Simulation summary

Q: What does r2SCAN ΔSCF on HSE06+D3(BJ) geometries give for a W atom (bonded to 1 H at 1.69 Å and 5 Se at 2.51 to 2.54 Å; bonded to the added H; 3.1 Å into the monolayer WSe2 from the other interface) at a Se vacancy with added 2 H (charge 0; 2.0 Å into the monolayer WSe2 from the interface) in a stack of amorphous HfO$_{2}$/monolayer WSe$_{2}$ stack (remark: atoms' shifts narrowly missed their lab check; one small model of the interface)?
A: The W 4f core-level shift relative to the same atom in the defect-free structure is -0.38 eV.

Q: What does ωB97M-V//ωB97X-D3(BJ) give for the gas-phase dissociation NbF$_{5}$(py) → NbF$_{5}$ + pyridine (py: pyridine) (remark: not checked against measurements)?
A: The dissociation energy at 0 K is 1.32 eV.